DFT-PBEsol gives MnPdNi4 in F-43m a maximum local spin moment of 3.692 μB, a Voigt-Reuss-Hill Poisson ratio ν_VRH of 0.292, a longitudinal wave velocity of the polycrystalline aggregate of 5.796 km/s, a polycrystalline transverse sound velocity of 3.142 km/s and a Debye characteristic temperature from elastic data of 459.8 K.
revPBE0 predicts that triclinic MgZn2In2Se6 in P1, No. 1 has a calculated bandgap energy of 2.67 eV.
DFT (r2SCAN) predicts that rhombohedral ordered LiHgP0.5Sb0.5 in R3m, No. 160 has an a of 4.536 Å, a cell parameter along the c axis of 22.22 Å, a density ρ of 7.144 g/cm3, an average nearest-neighbor distance ⟨dNN⟩ of 2.681 Å, a minimum first-shell distance around Hg of 2.617 Å and a longest Hg bond length in the first coordination shell of 3.156 Å.
GFN1-xTB (tight binding) gives Sn4Si5Ge in Imm2 a cell volume per atom of 26.1 Å³/atom.